| Crystal | Space group | System | Functional | Remark | Result |
|---|---|---|---|---|---|
| wurtzite GaN | P6_3mc | substitutional Si on the Ga site next to a Ga-site vacancy, charge -1, spin 1/2, about C1 symmetry, nucleus: Ga with 4 N at 1.92 to 1.96 Å, 1.92 Å from the atom with the most spin, the higher in isotropic coupling's size of 2 such | PBEsol on HSE06 geometries | - | ⁶⁹Ga quadrupolar coupling constant CQ 12.2 MHz; atomic spin population (Voronoi partitioning) -0.001 electrons |
| SiO2 on 3C-SiC(001) | - | Si atom (bonded to 4 O at 1.61 to 1.64 Å; 4.6 Å into the amorphous SiO2 from the interface) in a stack | DFT-HSE06 | one small model of the interface | IAO atomic charge of silicon in the electronic ground state 1.83 e |
| diamond cubic Si | - | Tc interstitial, charge 0, spin 1/2, about D2d symmetry, nucleus: Tc with 10 Si at 2.43 to 2.74 Å, part of the defect and with the most spin | DD-PBE0 on HSE06 geometries | not checked against measurements; sensitive to the k-mesh; rough, as it's sensitive to the k-mesh | quadrupole coupling eQVzz/h of ⁹⁹Tc -17.3 MHz |
| alpha-quartz SiO2 | P3_221 | substitutional C on the Si site next to substitutional Ga on the Si site, charge -1, C1 symmetry, local vibrational mode: the highest of 5, mainly a stretch of O-C | RPBE at r²SCAN's lattice | its lab check passed, but had no case like this; may lie within the host's longitudinal optical band | harmonic frequency 1201 cm⁻¹ |
| gas-phase reaction TaCl4(NHiPr) → TaHCl4 + HN=CMe2 | - | - | ωB97M-V//PBE0-D3(BJ) | not checked against measurements | reaction enthalpy at 298 K 191.5 kJ mol⁻¹; reaction free energy at 298 K and 1 bar 139 kJ mol⁻¹; reaction free energy at 500 K and 1 bar 102 kJ mol⁻¹; reaction free energy at 700 K and 1 bar 65 kJ mol⁻¹ |
| B3-type GaN with Er at 16.7% cation-site occupancy | - | relaxed lattice parameters and positions (zero stress), one Ga40Er8N48 SQS, no configurational averaging | DFT-r2SCAN | not checked against measurements | unit-cell parameter a 4.616 Å |
| bare W(110) | - | C atom (in C5MoO5; bonded to O and Mo; one of 3 alike) of reacted Mo(CO)6 (split into C5MoO5 (on W) and CO (on W)), coverage 0.88 per nm² | r²SCAN ΔSCF on r²SCAN+rVV10 geometries | not checked against measurements; other products may be lower | C 1s core-level shift (work function of the adsorbate-free surface added) with respect to C bound to O and Mo in gaseous molybdenum hexacarbonyl -2.61 eV; initial-state part of the C 1s shift (relative to C bonded to O and Mo in gaseous hexacarbonylmolybdenum, after adding the adsorbate-free surface's work function) -0.02 eV; final-state (screening) part of the C 1s shift (relative to C bonded to O and Mo in gaseous hexacarbonylmolybdenum, after adding the adsorbate-free surface's work function) -2.59 eV |
| amorphous InGaZnO4 of low density (4.75 g/cm³) | - | O atom (of a hydroxyl; neighbours Ga at 1.96 Å (which has 4 O), In at 2.23 Å (5 O), Zn at 2.25 Å (4 O); H at 0.969 Å; 0.97 Å from the defect) at interstitial H (charge -1; as a hydroxyl; nearest metals Ga at 2.4 Å, Zn at 2.6 Å, In at 2.6 Å, Ga at 3.0 Å and Ga at 3.1 Å) | r²SCAN ΔSCF | a learned potential made the glass; metals trap two of the electrons, and in HSE06 such forms are almost never as stable as charge +1; includes a lasting rearrangement of the glass; without the cell's charged background, about 0.2 eV higher per unit of positive charge | O 1s core-level shift (CLS) from the mean O binding energy in the pristine film 1.86 eV |
| amorphous In-Ga-Zn oxide (In:Ga:Zn = 4:2:3) | - | Zn atom (bonded to 4 O; 3.10 Å from the defect) at an O vacancy holding one H (charge -1; as H on metal; the missing O was bonded to 1 In, 1 Ga and 2 Zn; nearest metals Zn at 1.6 Å, In at 2.0 Å, In at 2.2 Å, Zn at 2.3 Å and Ga at 3.0 Å) | LAK on r²SCAN geometries | such values missed their lab check; a learned potential made the glass; it may ionize in a larger cell; metals trap two of the electrons, and in HSE06 such forms are almost never as stable as charge +1 | ⁶⁷Zn C_Q 15.8 MHz |
| gaseous PdOF⁺ | - | cation of: fluorooxopalladium | ωB97M-V//ωB97X-D3(BJ) | - | multiplicity of the most stable spin state 3 |
| monoclinic HfO2 | - | substitutional Mg on the Hf site next to the H interstitial, most stable geometry for each charge state | DFT-HSE06 | the pair may not be bound; not checked against measurements | minimum eigenvalue of the elastic dipole tensor P(q = -3), electron chemical potential at the VBM (positive for a defect that expands the host) -1.4 eV; elastic dipole tensor, middle principal component, q = -3, EF at VBM, positive if the defect expands the lattice 3.0 eV; most positive principal value of the elastic dipole tensor for charge state -3, Fermi level pinned at the VBM (positive for an expansive defect) 17.7 eV |
| glassy phosphosilicate network of composition Si32P4O74 with 0.125 P atoms per Si | - | one HF molecule, bottleneck of one cell, ring = 7 Si + 2 P + 9 O, d(bottleneck center–nearest atom) = 2.3 Å in the unperturbed host, guest–host d_min = 1.70 Å for H···O | transition-state theory on r²SCAN+rVV10 | not checked against measurements; the glass is a bond-switching model; uncertain by an order of magnitude or more; a real film may be far more permeable | log₁₀[P/(mol m⁻¹ s⁻¹ Pa⁻¹)] (that cell, dilute gas, 200 °C) -14.2; log₁₀[P/(mol m⁻¹ s⁻¹ Pa⁻¹)] (that cell, dilute gas, 400 °C) -14.3; log₁₀[P/(mol m⁻¹ s⁻¹ Pa⁻¹)] (that cell, dilute gas, 900 °C) -14.4 |
| CdTe | F-43m | I_Te at the (111) intrinsic stacking fault, charge state +1 | PBEsol on r²SCAN geometries | not checked against measurements | dopant segregation energy at the site closest to the fault plane, taken from the side of the polar fault with the lower dopant energy, negative values meaning segregation is favored -0.005 eV; dopant segregation energy at the most favorable site near the fault, taken from the side of the polar fault with the lower dopant energy, negative values meaning segregation is favored -0.007 eV |
| 3C-SiC | - | substitutional Zn on the Si site | DFT-r2SCAN | the spin is unsure | unpaired-electron count n_unp at a net charge of 0 2; unpaired-electron count n_unp at a net charge of -1 1; unpaired-electron count n_unp at a net charge of -2 0.0; local magnetic moment on the Zn atom in charge state -1, within its PAW sphere 0.08 Bohr magnetons |
| NbSi2 | P6_222 | Nb antisite on the Si site | RPBE + defect scattering theory | not checked against measurements | average residual resistivity per at.% over crystal directions, dilute limit 57.7 μΩ cm per at.% |
| CH3C(O)NC(a) → CH3(a) + CNCO(a) on the cobalt (0001) surface | - | - | r²SCAN+rVV10//rev-vdW-DF2 | the same calculation in rev-vdW-DF2 missed its lab check | intrinsic activation energy of the surface step, from the adsorbed reactant 1.88 eV |
| tricarbonyl(1,3-cyclohexadiene)ruthenium adsorbed on β-Si3N4(0001) with 6.0 F and 6.0 NH per nm² | - | molecular adsorbate, areal density 0.67 nm⁻² | r²SCAN+rVV10 | - | deformation energy of the surface 0.01 eV; E_def(adsorbate) 0.02 eV; interaction energy of adsorbate and substrate frozen in their adsorbed geometries -0.70 eV; adsorption energy contribution from nonlocal vdW correlation -0.46 eV |
| KAu4Sn2 | I-4c2 | crystal structure from r2SCAN | DFT-HSE06 | - | resistivity–mean free path product for transport along a, constant-λ approximation 22.1 ×10⁻¹⁶ Ω m²; c-axis ρ₀λ figure of merit in the constant-mean-free-path approximation 13.7 ×10⁻¹⁶ Ω m²; ratio λ/⟨σ⟩ of mean free path to direction-averaged conductivity (constant λ) 18.3 ×10⁻¹⁶ Ω m² |
| gas-to-solid reaction forming one MoSi2(s) from MoF6(g) and 7/4 Si2H6(g), with 3/2 SiF4(g) and 21/4 H2(g) as by-products | - | - | CCSD(T) with measured sublimation enthalpies and rev-vdW-DF2's formation energy of the solid | - | ΔH_298K for the reaction -11.56 eV |
| zinc-blende AlP | F-43m | substitutional B on the Al site | r²SCAN with HSE06 band edges | - | single stable charge state of the dopant 0.00 e |
| Si-site C complexed with H in the vicinity of the Si(001)–SiO2 interface | - | d_int = 3.8 Å (in Si, from interface #1) | HISS | one site in one model; the same calculation in HSE06 missed its lab check | 0/-1 trap level above the silicon valence band edge 1.32 eV |
| subsurface interstitial H under the Al/Ni-terminated NiAl(110) surface | - | 1.4 H atoms/nm², most stable site up to 2.15 Å deep | rev-vdW-DF2 | - | height h of H above the top atoms of the bare surface -1.99 Å; H–Ni NN distance 1.60 Å; atoms-in-molecules (AIM) charge of hydrogen -0.56 e |
| [TaO(OH)4(H2O)]⁻ + C2H4O2 = [Ta(C2H3O2)(OH)5]⁻ + H2O (aqueous) | - | ligand, in any protonation state: acetate | LC-ωPBE-D3(BJ)/SMD//B3LYP-D4 with no outer waters | not checked against measurements, and ωB97M-V/SMD's mean absolute error on binding constants is 8.1 log units | base-10 logarithm of the equilibrium constant at 25 °C 4.6 |
| gas-phase oxidative addition Ru(CH3)Cp(CO) + SiH2Cl2 → RuH(SiHCl2)(CH3)Cp(CO) | - | - | collision theory for hard spheres 5 Å across | not checked against measurements; no saddle was found, and the real rate may be far lower; may be far slower at low pressure | log10 of the upper-bound bimolecular rate constant in cm³/(molecule·s) at 100 °C (high-pressure limit) -9.6; log10 of the upper-bound bimolecular rate constant in cm³/(molecule·s) at 200 °C (high-pressure limit) -9.5; log10 of the upper-bound bimolecular rate constant in cm³/(molecule·s) at 300 °C (high-pressure limit) -9.5; log10 of the upper-bound bimolecular rate constant in cm³/(molecule·s) at 400 °C (high-pressure limit) -9.4 |
| W2C | P-31m | Ti in solid solution, rich limits from the elemental reference phases or the onset of spontaneous vacancy formation, neglecting secondary compound phases | PBEsol on r²SCAN geometries | the same calculation in r2SCAN missed its lab check | Q (V_W mechanism, equilibrium, W-rich, from the most stable site) 4.92 eV; Q (V_W mechanism, equilibrium, C-rich, from the most stable site) 4.82 eV |
| CoCl2(10-14) | - | ligand transfer Cl* + HCOOH → HCOO* + HCl, which hands HCOO to a top Co atom (originally bonded to 5 Cl), lateral cell area of 1.49 nm² | transition-state theory on r²SCAN+rVV10 | this method missed its lab check on barriers; the products lie above the transition state | log10 of the rate in s⁻¹ at which a free site reacts over the barrier with the gas at 1 Torr, 150 °C 0.8; log10 of the rate in s⁻¹ at which a free site reacts over the barrier with the gas at 1 Torr, 250 °C 0.8; log10 of the rate in s⁻¹ at which a free site reacts over the barrier with the gas at 1 Torr, 350 °C 0.8; log10(k/s⁻¹) from the adsorbed state at 150 °C 2.2; log10(k/s⁻¹) from the adsorbed state at 250 °C 4.1; log10(k/s⁻¹) from the adsorbed state at 350 °C 5.4 |
| Al_Zn-H complex near the a-Al2O3/a-InGaZn4O7 interface | - | 2.3 Å from interface 1 on the amorphous InGaZn4O7 side | HISS | one site in one model; shallow levels aren't counted | stable charge state q for any EF in the a-InGaZn4O7 gap 2 e |
| clean copper (111) surface | - | pentakis(dimethylamido)tantalum adsorbed on a full inhibitor layer of butanethiol (bound by BuSH → C4H9S* + ½ H2; 6.1 per nm²), lateral cell area: 1.48 nm² | transition-state theory on optB88-vdW//r²SCAN+rVV10 | not checked against measurements; with estimated vibrations | log10 of the rate constant for non-dissociative desorption in s⁻¹ at 150 °C 12.2 |
| fluorine-assisted abstraction BH3* + F* → BH2* + HF* on Mo(110) precovered with 7.1 F per nm² | - | simulation cell of 1.12 nm² in the surface plane | rev-vdW-DF2 | this method missed its lab check on clean surfaces' barriers; the layer rearranges into a higher form than its reference, and a lower one may exist | energy barrier measured from the isolated adsorbed reactants 1.46 eV; ΔEa,app (covered − clean), with gas-phase reference states 0.63 eV |
| reaction CCCC* → 2 C2* on Si-terminated MnP-type RhSi(011) (axes b < a < c) | - | - | optB88-vdW//rev-vdW-DF2 | not checked against measurements | reaction energy E_rxn, non-interacting separate adsorbates 0.97 eV |
| TiN(111) terminated by a full O overlayer where the next N plane would sit, with one H per three O | - | isopropoxodimethylaluminium adsorbed, surface cell area 0.93 nm², p = 10 Pa | transition-state theory on r²SCAN+rVV10 | not checked against measurements | log₁₀ of the equilibrium fractional surface coverage of the undissociated molecule at 250 °C, reactions excluded -7.8 |
| the gas-phase reaction Zr(tBu)4 → ZrH(tBu)3 + Me2C=CH2 | - | - | transition-state theory on PBE0-D3(BJ) | not checked against measurements | log10 of the first-order rate coefficient at the high-pressure limit, in s⁻¹, at 200 °C -3.1; log10 of the first-order rate coefficient at the high-pressure limit, in s⁻¹, at 300 °C -0.2; log10 of the first-order rate coefficient at the high-pressure limit, in s⁻¹, at 400 °C 1.8 |